Task: estimate the HSE06 result for In2GaAlN4 (P3m1).
Answer: calculated smallest direct gap 1.445 eV